First-principles data

Compound	Space group	Theory	Magnetic moment [μB per atom]
tetragonal bismuth oxysulfide	I4/mmm	DFT (LDA)	0.00